Relaxed structures from a DFT study of Ru(CO)5 adsorbed on Ru(0001) precovered with 7.5 NH per nm²

They can include metastable forms and reference structures, such as a clean host or a free molecule. Learned potentials proposed many of the starting structures, and made any amorphous part.

A slab (C5H12N12O5Ru101), relaxed in rev-vdW-DF2 with the first 50 atoms held:
135
Lattice="13.5531 0 0 -6.7765 11.7373 0 0 0 25" pbc="T T F"
Ru 0 1.565 6
Ru 2.711 1.565 6
Ru 5.421 1.565 6
Ru 8.132 1.565 6
Ru 10.842 1.565 6
Ru -1.355 3.912 6
Ru 1.355 3.912 6
Ru 4.066 3.912 6
Ru 6.777 3.912 6
Ru 9.487 3.912 6
Ru -2.711 6.26 6
Ru 0 6.26 6
Ru 2.711 6.26 6
Ru 5.421 6.26 6
Ru 8.132 6.26 6
Ru -4.066 8.607 6
Ru -1.355 8.607 6
Ru 1.355 8.607 6
Ru 4.066 8.607 6
Ru 6.776 8.607 6
Ru -5.421 10.955 6
Ru -2.711 10.955 6
Ru 0 10.955 6
Ru 2.711 10.955 6
Ru 5.421 10.955 6
Ru 1.355 0.782 8.138
Ru 4.066 0.782 8.138
Ru 6.777 0.782 8.138
Ru 9.487 0.782 8.138
Ru 12.198 0.782 8.138
Ru 0 3.13 8.138
Ru 2.711 3.13 8.138
Ru 5.421 3.13 8.138
Ru 8.132 3.13 8.138
Ru 10.843 3.13 8.138
Ru -1.355 5.477 8.138
Ru 1.355 5.477 8.138
Ru 4.066 5.477 8.138
Ru 6.777 5.477 8.138
Ru 9.487 5.477 8.138
Ru -2.711 7.825 8.138
Ru 0 7.825 8.138
Ru 2.711 7.825 8.138
Ru 5.421 7.825 8.138
Ru 8.132 7.825 8.138
Ru -4.066 10.172 8.138
Ru -1.355 10.172 8.138
Ru 1.355 10.172 8.138
Ru 4.066 10.172 8.138
Ru 6.777 10.172 8.138
Ru -0.025 1.556 10.221
Ru 5.449 1.567 10.248
Ru 6.765 3.899 10.244
Ru 9.494 3.916 10.234
Ru -2.723 6.29 10.247
Ru 2.737 6.274 10.216
Ru -4.041 8.595 10.24
Ru 4.057 8.605 10.216
Ru 2.711 10.955 10.225
Ru 10.845 1.548 10.27
Ru 2.709 1.55 10.267
Ru 8.135 1.563 10.285
Ru -1.348 3.905 10.287
Ru 1.344 3.903 10.279
Ru 4.085 3.904 10.264
Ru 5.409 6.237 10.294
Ru 0.005 6.258 10.272
Ru 8.141 6.253 10.318
Ru -1.37 8.591 10.262
Ru 1.369 8.623 10.284
Ru 6.787 8.603 10.283
Ru -5.418 10.959 10.292
Ru -2.712 10.954 10.275
Ru 0.024 10.968 10.263
Ru 5.429 10.975 10.26
Ru 2.749 3.141 12.346
Ru 10.8 3.1 12.346
Ru 0.007 7.875 12.35
Ru 4.071 10.147 12.314
Ru -1.3 10.156 12.341
Ru 6.796 0.737 12.379
Ru 1.427 0.777 12.44
Ru 9.449 0.79 12.447
Ru 8.158 3.156 12.413
Ru 2.702 7.799 12.401
Ru 5.463 7.802 12.45
Ru 6.757 10.186 12.363
Ru 4.019 0.72 12.468
Ru 12.183 0.824 12.483
Ru 0.012 3.188 12.462
Ru -1.289 5.441 12.485
Ru 1.292 5.45 12.467
Ru 4.016 5.46 12.485
Ru 9.533 5.455 12.47
Ru 6.768 5.556 12.503
Ru 8.053 7.805 12.461
Ru 1.366 10.202 12.51
Ru -4.089 10.251 12.452
Ru 5.417 3.114 12.561
Ru -2.713 7.845 12.559
N 5.464 1.403 13.674
N 0.057 1.605 13.657
N 9.546 3.847 13.673
N 3.973 3.885 13.728
N 6.834 3.946 13.682
N -2.665 6.218 13.709
N 2.619 6.293 13.688
C 4.073 8.606 13.732
N -4.183 8.681 13.672
N -1.247 8.684 13.668
N 2.688 0.008 13.793
N 0.015 4.687 13.799
N 6.746 7.089 13.807
C 5.319 11.076 13.878
C 9.082 0.956 14.546
O 6.253 10.547 14.521
C 1.29 10.087 14.642
Ru 3.159 10.913 14.607
H 5.504 1.389 14.701
H 0.076 1.557 14.683
H 9.49 3.79 14.697
H 6.911 3.889 14.706
H -2.673 6.198 14.736
H 2.645 6.336 14.714
H -4.216 8.709 14.699
H -1.142 8.749 14.689
H 3.984 3.917 14.755
H 0.03 4.699 14.824
H 6.716 7.152 14.831
H -4.117 11.735 14.819
O 3.923 8.814 14.957
O 8.583 1.752 15.281
O 0.56 9.708 15.495
C 3.473 11.327 16.452
O 3.697 11.639 17.542

A slab (C5H12N12O5Ru101), relaxed in rev-vdW-DF2 with the first 50 atoms held:
135
Lattice="13.5531 0 0 -6.7765 11.7373 0 0 0 25" pbc="T T F"
Ru 0 1.565 6
Ru 2.711 1.565 6
Ru 5.421 1.565 6
Ru 8.132 1.565 6
Ru 10.842 1.565 6
Ru -1.355 3.912 6
Ru 1.355 3.912 6
Ru 4.066 3.912 6
Ru 6.777 3.912 6
Ru 9.487 3.912 6
Ru -2.711 6.26 6
Ru 0 6.26 6
Ru 2.711 6.26 6
Ru 5.421 6.26 6
Ru 8.132 6.26 6
Ru -4.066 8.607 6
Ru -1.355 8.607 6
Ru 1.355 8.607 6
Ru 4.066 8.607 6
Ru 6.776 8.607 6
Ru -5.421 10.955 6
Ru -2.711 10.955 6
Ru 0 10.955 6
Ru 2.711 10.955 6
Ru 5.421 10.955 6
Ru 1.355 0.782 8.138
Ru 4.066 0.782 8.138
Ru 6.777 0.782 8.138
Ru 9.487 0.782 8.138
Ru 12.198 0.782 8.138
Ru 0 3.13 8.138
Ru 2.711 3.13 8.138
Ru 5.421 3.13 8.138
Ru 8.132 3.13 8.138
Ru 10.843 3.13 8.138
Ru -1.355 5.477 8.138
Ru 1.355 5.477 8.138
Ru 4.066 5.477 8.138
Ru 6.777 5.477 8.138
Ru 9.487 5.477 8.138
Ru -2.711 7.825 8.138
Ru 0 7.825 8.138
Ru 2.711 7.825 8.138
Ru 5.421 7.825 8.138
Ru 8.132 7.825 8.138
Ru -4.066 10.172 8.138
Ru -1.355 10.172 8.138
Ru 1.355 10.172 8.138
Ru 4.066 10.172 8.138
Ru 6.777 10.172 8.138
Ru 2.698 1.587 10.246
Ru 1.377 3.9 10.231
Ru 6.781 3.89 10.223
Ru 9.465 3.916 10.226
Ru -4.044 8.614 10.243
Ru -1.373 8.597 10.233
Ru 4.072 8.613 10.219
Ru 5.441 10.927 10.229
Ru -5.424 10.963 10.222
Ru 2.728 10.951 10.24
Ru 10.819 1.549 10.272
Ru 0.011 1.563 10.261
Ru 5.419 1.573 10.291
Ru 8.162 1.567 10.283
Ru -1.343 3.908 10.28
Ru 4.052 3.885 10.276
Ru -2.719 6.283 10.264
Ru 0.01 6.255 10.273
Ru 2.71 6.258 10.252
Ru 5.417 6.257 10.27
Ru 8.143 6.259 10.315
Ru 1.352 8.636 10.284
Ru 6.778 8.601 10.265
Ru 0.025 10.94 10.284
Ru -2.71 10.954 10.281
Ru 1.41 0.726 12.361
Ru 6.752 0.73 12.391
Ru 12.214 0.833 12.412
Ru 8.124 3.133 12.411
Ru 10.896 3.077 12.434
Ru 4.053 5.447 12.354
Ru -1.382 5.504 12.352
Ru 0.074 7.799 12.429
Ru 2.672 7.774 12.406
Ru 5.438 7.782 12.449
Ru -4.151 10.151 12.352
Ru 4.078 10.173 12.363
Ru -1.337 10.255 12.425
Ru 6.783 10.258 12.383
Ru 4.108 0.729 12.488
Ru 9.418 0.747 12.498
Ru -0.073 3.119 12.456
Ru 5.438 3.149 12.473
Ru 1.328 5.54 12.458
Ru 6.764 5.549 12.496
Ru 9.523 5.465 12.464
Ru 8.045 7.827 12.496
Ru 1.397 10.217 12.535
Ru 2.705 3.11 12.575
Ru -2.749 7.833 12.553
N 9.518 3.85 13.627
N -1.275 8.669 13.609
N 2.682 1.415 13.716
N 6.811 3.909 13.683
N 1.241 3.964 13.684
N 4.099 3.991 13.712
N -2.65 6.203 13.72
N -4.18 8.714 13.71
N 5.479 0.022 13.776
N 12.185 2.313 13.767
N 1.378 7.059 13.775
N 6.737 7.064 13.805
C 4.028 8.493 13.768
C 5.546 11.056 13.783
C 9.281 0.936 14.598
H -1.169 8.747 14.629
C 1.211 10.138 14.607
H 2.672 1.394 14.743
H 9.487 3.762 14.65
H 6.853 3.873 14.709
H 1.22 3.977 14.711
H 4.146 3.991 14.739
H -2.687 6.189 14.747
H -4.186 8.724 14.737
Ru 3.087 10.779 14.737
H 12.158 2.268 14.793
H 1.408 7.106 14.8
H 6.697 7.1 14.829
H -1.265 11.697 14.8
O 3.921 8.652 14.994
O 5.356 11.059 15.007
O 8.974 1.805 15.359
O 0.376 9.836 15.413
C 2.827 10.966 16.637
O 2.617 11.107 17.761

A slab (C5H12N12O5Ru101), relaxed in rev-vdW-DF2 with the first 50 atoms held:
135
Lattice="13.5531 0 0 -6.7765 11.7373 0 0 0 25" pbc="T T F"
Ru 0 1.565 6
Ru 2.711 1.565 6
Ru 5.421 1.565 6
Ru 8.132 1.565 6
Ru 10.842 1.565 6
Ru -1.355 3.912 6
Ru 1.355 3.912 6
Ru 4.066 3.912 6
Ru 6.777 3.912 6
Ru 9.487 3.912 6
Ru -2.711 6.26 6
Ru 0 6.26 6
Ru 2.711 6.26 6
Ru 5.421 6.26 6
Ru 8.132 6.26 6
Ru -4.066 8.607 6
Ru -1.355 8.607 6
Ru 1.355 8.607 6
Ru 4.066 8.607 6
Ru 6.776 8.607 6
Ru -5.421 10.955 6
Ru -2.711 10.955 6
Ru 0 10.955 6
Ru 2.711 10.955 6
Ru 5.421 10.955 6
Ru 1.355 0.782 8.138
Ru 4.066 0.782 8.138
Ru 6.777 0.782 8.138
Ru 9.487 0.782 8.138
Ru 12.198 0.782 8.138
Ru 0 3.13 8.138
Ru 2.711 3.13 8.138
Ru 5.421 3.13 8.138
Ru 8.132 3.13 8.138
Ru 10.843 3.13 8.138
Ru -1.355 5.477 8.138
Ru 1.355 5.477 8.138
Ru 4.066 5.477 8.138
Ru 6.777 5.477 8.138
Ru 9.487 5.477 8.138
Ru -2.711 7.825 8.138
Ru 0 7.825 8.138
Ru 2.711 7.825 8.138
Ru 5.421 7.825 8.138
Ru 8.132 7.825 8.138
Ru -4.066 10.172 8.138
Ru -1.355 10.172 8.138
Ru 1.355 10.172 8.138
Ru 4.066 10.172 8.138
Ru 6.777 10.172 8.138
Ru -0.019 1.552 10.212
Ru 5.436 1.579 10.225
Ru 6.767 3.891 10.231
Ru 9.476 3.914 10.236
Ru 2.739 6.263 10.22
Ru -4.043 8.593 10.239
Ru 1.373 8.599 10.241
Ru 10.848 1.54 10.253
Ru 2.704 1.559 10.274
Ru 8.12 1.57 10.296
Ru -1.343 3.91 10.28
Ru 1.341 3.908 10.278
Ru 4.095 3.902 10.27
Ru 5.425 6.244 10.257
Ru 8.145 6.247 10.311
Ru -2.716 6.294 10.251
Ru 0.006 6.27 10.305
Ru -1.377 8.591 10.267
Ru 4.042 8.619 10.264
Ru 6.786 8.611 10.259
Ru 2.708 10.944 10.254
Ru -5.416 10.972 10.28
Ru -2.715 10.958 10.271
Ru 0.014 10.972 10.282
Ru 5.413 10.952 10.283
Ru 2.767 3.149 12.317
Ru 10.79 3.101 12.316
Ru 4.005 0.745 12.435
Ru 6.796 0.738 12.431
Ru 9.486 0.769 12.436
Ru 12.209 0.81 12.422
Ru 4.026 5.445 12.351
Ru 5.486 7.793 12.395
Ru -1.329 10.171 12.359
Ru 1.368 10.23 12.435
Ru 6.793 10.159 12.361
Ru 1.419 0.778 12.456
Ru -0.002 3.189 12.457
Ru 5.391 3.164 12.461
Ru 8.154 3.15 12.451
Ru -1.279 5.44 12.492
Ru 1.331 5.408 12.485
Ru 9.536 5.443 12.475
Ru 6.747 5.539 12.481
Ru 2.729 7.794 12.505
Ru 8.049 7.801 12.457
Ru 0.004 7.865 12.466
Ru 4.101 10.192 12.486
Ru -4.087 10.261 12.452
Ru -2.72 7.835 12.562
N 5.371 1.531 13.629
N 0.023 1.609 13.651
N 9.551 3.836 13.69
N 6.751 3.949 13.678
N 2.747 6.133 13.696
N -2.666 6.209 13.713
N 1.374 8.649 13.671
N -4.194 8.681 13.668
N -1.325 8.711 13.703
N 2.706 0.02 13.794
N 0.02 4.674 13.806
N 6.733 7.064 13.788
C 5.435 10.989 13.813
C 4.171 8.541 13.862
C 9.799 0.987 14.563
Ru 8.111 0.013 14.685
H -0.021 1.541 14.676
H 5.321 1.552 14.651
H 9.584 3.804 14.717
H 6.781 3.922 14.705
H -2.678 6.184 14.741
H 2.795 6.183 14.722
H 1.394 8.617 14.697
H -4.223 8.697 14.695
H -1.283 8.722 14.73
H 2.698 0.014 14.82
H 0.025 4.656 14.832
H 6.656 7.123 14.81
O 5.874 10.877 14.928
O 4.169 8.472 15.061
O 10.581 1.532 15.271
C 7.334 1.224 15.85
C 1.703 10.587 16.118
O 6.848 2.05 16.523
O 1.891 9.87 17.013

A slab (C5H12N12O5Ru101), relaxed in rev-vdW-DF2 with the first 50 atoms held:
135
Lattice="13.5531 0 0 -6.7765 11.7373 0 0 0 25" pbc="T T F"
Ru 0 1.565 6
Ru 2.711 1.565 6
Ru 5.421 1.565 6
Ru 8.132 1.565 6
Ru 10.842 1.565 6
Ru -1.355 3.912 6
Ru 1.355 3.912 6
Ru 4.066 3.912 6
Ru 6.777 3.912 6
Ru 9.487 3.912 6
Ru -2.711 6.26 6
Ru 0 6.26 6
Ru 2.711 6.26 6
Ru 5.421 6.26 6
Ru 8.132 6.26 6
Ru -4.066 8.607 6
Ru -1.355 8.607 6
Ru 1.355 8.607 6
Ru 4.066 8.607 6
Ru 6.776 8.607 6
Ru -5.421 10.955 6
Ru -2.711 10.955 6
Ru 0 10.955 6
Ru 2.711 10.955 6
Ru 5.421 10.955 6
Ru 1.355 0.782 8.138
Ru 4.066 0.782 8.138
Ru 6.777 0.782 8.138
Ru 9.487 0.782 8.138
Ru 12.198 0.782 8.138
Ru 0 3.13 8.138
Ru 2.711 3.13 8.138
Ru 5.421 3.13 8.138
Ru 8.132 3.13 8.138
Ru 10.843 3.13 8.138
Ru -1.355 5.477 8.138
Ru 1.355 5.477 8.138
Ru 4.066 5.477 8.138
Ru 6.777 5.477 8.138
Ru 9.487 5.477 8.138
Ru -2.711 7.825 8.138
Ru 0 7.825 8.138
Ru 2.711 7.825 8.138
Ru 5.421 7.825 8.138
Ru 8.132 7.825 8.138
Ru -4.066 10.172 8.138
Ru -1.355 10.172 8.138
Ru 1.355 10.172 8.138
Ru 4.066 10.172 8.138
Ru 6.777 10.172 8.138
Ru 5.426 1.564 10.219
Ru 8.142 1.568 10.23
Ru 10.86 1.568 10.248
Ru 6.787 3.91 10.244
Ru -2.712 6.252 10.246
Ru 5.421 6.253 10.248
Ru 0.008 1.555 10.262
Ru 2.706 1.572 10.265
Ru -1.339 3.914 10.298
Ru 1.354 3.904 10.254
Ru 4.048 3.92 10.266
Ru 9.474 3.909 10.268
Ru 8.129 6.242 10.251
Ru 0.005 6.264 10.288
Ru 2.71 6.257 10.258
Ru -4.061 8.588 10.31
Ru -1.351 8.587 10.256
Ru 1.341 8.604 10.258
Ru 4.065 8.595 10.313
Ru 6.775 8.605 10.25
Ru -2.702 10.95 10.251
Ru 5.443 10.94 10.277
Ru -5.416 10.954 10.261
Ru 0.006 10.95 10.273
Ru 2.709 10.954 10.259
Ru 9.534 0.791 12.34
Ru 12.185 0.778 12.339
Ru 5.466 3.121 12.34
Ru 10.851 3.14 12.348
Ru 4.095 0.793 12.352
Ru 6.717 0.775 12.357
Ru -1.349 5.446 12.443
Ru 4.091 5.448 12.433
Ru 9.475 5.45 12.42
Ru -4.067 10.148 12.362
Ru 4.085 10.194 12.358
Ru 8.139 3.047 12.541
Ru -0.039 3.113 12.472
Ru 2.76 3.109 12.467
Ru 6.801 5.428 12.457
Ru 1.364 5.452 12.534
Ru 5.393 7.83 12.472
Ru 8.143 7.825 12.492
Ru -2.733 7.872 12.483
Ru 2.73 7.854 12.454
Ru -1.405 10.235 12.474
Ru 1.413 10.235 12.479
Ru 6.765 10.157 12.466
Ru 1.363 0.759 12.594
Ru -0.007 7.886 12.599
N -2.732 6.202 13.642
N -0.174 1.539 13.712
N 2.884 1.548 13.711
N 1.366 3.847 13.691
N -0.037 6.215 13.713
N 5.432 6.194 13.667
N 8.159 6.195 13.684
N 2.786 6.269 13.672
N 6.721 8.627 13.704
N -1.464 8.732 13.745
N 1.448 8.706 13.725
N -5.365 10.847 13.704
C -0.807 11.494 13.924
C 6.552 2.917 13.971
C 2.539 11.181 14.019
C 9.438 2.486 14.103
O 10.468 3.05 14.527
O 3.543 10.568 14.481
Ru 8.271 1.027 14.684
H -0.236 1.553 14.738
H 2.936 1.557 14.737
H 1.37 3.835 14.719
H -2.739 6.175 14.669
H -0.039 6.166 14.74
H 5.435 6.184 14.694
H 8.162 6.161 14.71
H 2.804 6.267 14.7
H 6.708 8.638 14.73
H -5.408 10.803 14.729
H 1.515 8.737 14.751
H -1.447 8.783 14.772
O -0.621 11.547 15.129
O 6.578 2.772 15.176
C 9.107 0.89 16.355
O 9.699 0.817 17.351
